{"formula": "cubic Sc2O3", "sg": "Ia-3", "case": "vacancy of Sc next to interstitial H, charge 0, on the Sc site with 6 O at 2.08 to 2.16 Å, atom: O with 1 O at 1.51 Å and 3 Sc at 2.17 to 2.31 Å, 4.3 Å from the defect", "xc": "r2SCAN ΔSCF", "remark": "such values missed their lab check; less sure, as charge may have moved towards the hole", "core-level O 1s binding-energy shift (relative to the perfect crystal) [eV]": 2.79, "final-state (screening) part of the O 1s shift (relative to the perfect crystal) [eV]": 0.00}
{"formula": "SiO2 on (1-100)-oriented GaN", "case": "O atom (bonded to 1 Si at 1.60 Å and 1 Ga at 1.83 Å with an angle of 126°; 5.1 Å from the defect's centre; 0.9 Å into the amorphous SiO2 from the interface) at an N vacancy (charge -1; 3.4 Å into the GaN from the interface) in a stack", "xc": "HSE06 ΔSCF", "remark": "atoms' shifts narrowly missed their lab check; one small model of the interface", "core-level O 1s binding-energy shift (relative to the same atom without the defect) [eV]": -0.48}